r²SCAN+rVV10 with HSE06 band edges gives Ca3BN3(110) [P4/mmm] covered by Cu3Al(001) [Pmmn] (remark: this method failed a lab check: a barrier's change between two metals on one substrate) an electron barrier of 0.49 eV and a hole barrier of 0.80 eV.
r²SCAN with HSE06 band edges predicts that a NbNi3/AlN(10-10) stack (remark: this method failed its lab check) has an electron barrier of 2.88 eV and a hole barrier of 2.73 eV.
r²SCAN with HSE06 band edges predicts that a ZrW2/AlAs(001) stack (remark: this method failed its lab check) has an electron barrier of 0.74 eV and a hole barrier of 1.25 eV.
r²SCAN+rVV10 with HSE06 band edges predicts that Ga2O3(0001) [R-3c] covered by AlB2(0001) [P6/mmm] (remark: this method failed a lab check: a barrier's change between two metals on one substrate) has an electron barrier of 0.05 eV and a hole barrier of 4.59 eV.
r²SCAN+rVV10 with HSE06 band edges gives ZnGa2O4(110) [Fd-3m] covered by Hf5Al3N(10-10) [P63/mcm] (remark: this method failed a lab check: a barrier's change between two metals on one substrate) an electron barrier of 0.09 eV and a hole barrier of 4.33 eV.
r²SCAN+rVV10 with HSE06 band edges predicts that P6/mmm VB2(10-12) on P-4m2 HgCdTe2(001) [zincblende (100)] (remark: this method failed a lab check: a barrier's change between two metals on one substrate) has an electron barrier of -0.31 eV and a hole barrier of 0.74 eV.
r²SCAN+rVV10 with HSE06 band edges gives ML PtTe2/Nb2CS2 (remark: this method failed a lab check: a barrier's change between two contacts, against spectra) an electron barrier of 1.011 eV and a hole barrier of -0.36 eV.
r²SCAN+rVV10 with HSE06 band edges predicts that Pbam Ru5Si3(010) on Pm-3m BaZrO3(100) (remark: this method failed a lab check: a barrier's change between two metals on one substrate) has an electron barrier of 1.57 eV and a hole barrier of 3.11 eV.
r²SCAN+rVV10 with HSE06 band edges gives monolayer PdSe2 on Pt(100) (remark: the sheet didn't stay whole; this method failed a lab check: a barrier's change between two contacts, against spectra) an electron barrier of 1.171 eV and a hole barrier of 1.074 eV.
r²SCAN with HSE06 band edges gives Cu on AlSb(110) (remark: this method failed a lab check: a barrier's change between two contacts on one III–V crystal; this method failed a lab check: a barrier's change between two nitrides or other such compounds on Si or Ge) an electron barrier of 0.87 eV and a hole barrier of 0.70 eV. As measured, Cu on AlSb has a Schottky barrier for holes of 0.44 eV (p-type).
r²SCAN+rVV10 with HSE06 band edges predicts that AlGaAs2(100) [P-4m2] [zincblende (110)] covered by Al(110) [Fm-3m] (remark: this method failed a lab check: a barrier's change between two metals on one substrate) has an electron barrier of 0.99 eV and a hole barrier of 0.76 eV.
r²SCAN+rVV10 with HSE06 band edges gives CaHBr(001) [P4/nmm] covered by YGe(001) [Cmcm] (remark: this method failed a lab check: a barrier's change between two metals on one substrate) an electron barrier of 0.62 eV and a hole barrier of 4.54 eV.
HSE gives interstitial oxygen segregated at the CoSi2(110)/Si(110) interface (impurity sheet density 1.59×10¹⁴ cm⁻²) (remark: this method puts another site lower; an idealized interface; the same calculation in r2SCAN failed its lab check) an electron barrier of 0.44 eV and a hole barrier of 0.71 eV.
r²SCAN+rVV10 with HSE06 band edges gives Pm-3m LuPd(100) on P21/c Ba3As14(011) (remark: this method failed a lab check: a barrier's change between two metals on one substrate) an electron barrier of 0.96 eV and a hole barrier of 0.79 eV.
r²SCAN with hybrid band edges gives a film of TiO2 on Ge (remark: a learned potential made the glass; this method failed its lab check) an electron barrier of 0.962 eV and a hole barrier of 3.081 eV.
r²SCAN with HSE06 band edges predicts that a ScPt3/Ga2AsP(001) stack (remark: this method failed its lab check) has an electron barrier of 0.64 eV and a hole barrier of 1.17 eV.
r²SCAN+rVV10 with HSE06 band edges predicts that Ba3V2O8(01-12) [R-3m] covered by CuAl(001) [C2/m] (remark: this method failed a lab check: a barrier's change between two metals on one substrate) has an electron barrier of 0.82 eV and a hole barrier of 4.52 eV.
r²SCAN+rVV10 with HSE06 band edges predicts that Ni(001) on YAlO3(001) (orthorhombic perovskite structure) has an electron barrier of 3.37 eV.
r²SCAN with HSE06 band edges predicts that ZrAg on InAlAs2(001) (remark: this method failed its lab check) has an electron barrier of 0.20 eV and a hole barrier of 1.16 eV.
r²SCAN with HSE06 band edges predicts that Yb3Ge5 on SiGe(001) has an electron barrier of 0.41 eV and a hole barrier of 0.63 eV.
r²SCAN with HSE06 band edges predicts that a NiSi2/Si(001) stack, with Te segregated at the interface (remark: this method failed its lab check) has an electron barrier of -0.07 eV and a hole barrier of 1.19 eV.
r²SCAN+rVV10 with HSE06 band edges gives AlN(11-20) [P63mc] covered by Nb3Sn(110) [Pm-3n] (remark: this method failed a lab check: a barrier's change between two metals on one substrate) an electron barrier of 2.59 eV and a hole barrier of 3.05 eV.
r²SCAN with HSE06 band edges gives a Pd2Si/3C-SiC(110) stack (remark: this method failed its lab check) an electron barrier of 0.47 eV and a hole barrier of 1.75 eV.
r²SCAN+rVV10 with HSE06 band edges gives TiN(001) on SrO-ended SrTiO3(001) (cubic perovskite structure) (remark: the interface didn't stay intact) an electron barrier of 0.14 eV.
r²SCAN with HSE06 band edges gives a Sn4As3/4H-SiC(0001) stack (remark: this method failed its lab check) an electron barrier of 1.35 eV and a hole barrier of 1.78 eV.
r²SCAN with hybrid band edges gives a film of Ge0.2Si0.8O2 on 4H-SiC (remark: a learned potential made the glass; this method failed a lab check: barrier for electrons) an electron barrier of 2.288 eV.
r²SCAN with hybrid band edges gives a film of Dy0.8Si0.2O1.6 on SiGe (remark: a learned potential made the glass; this method failed its lab check; 4f levels left out) an electron barrier of 2.216 eV and a hole barrier of 3.025 eV.
r²SCAN+rVV10 with HSE06 band edges predicts that P-6m2 MoP(10-11) on Fm-3m CrN(100) (remark: this method failed a lab check: a barrier's change between two metals on one substrate) has an electron barrier of 0.44 eV and a hole barrier of 1.18 eV.
r²SCAN with hybrid band edges gives a film of B0.7La0.3O1.5 on ML WSe2 (remark: a learned potential made the glass; this method failed its lab check) an electron barrier of 2.69 eV and a hole barrier of 3.142 eV.
r²SCAN with hybrid band edges predicts that a film of Si0.6Zr0.4O1.45N0.36 on GaN (remark: a learned potential made the glass; this method failed a lab check: barrier for electrons) has an electron barrier of 2.328 eV.
r²SCAN+rVV10 with HSE06 band edges gives Fm-3m Ir(110) on Pm-3m Sr3BiN(110) (remark: this method failed a lab check: a barrier's change between two metals on one substrate) an electron barrier of 0.27 eV.
r²SCAN+rVV10 with HSE06 band edges predicts that Ca4Bi2O(001) [I4/mmm] covered by V3Sn(100) [Pm-3n] (remark: this method failed a lab check: a barrier's change between two metals on one substrate) has an electron barrier of 1.43 eV and a hole barrier of -0.51 eV.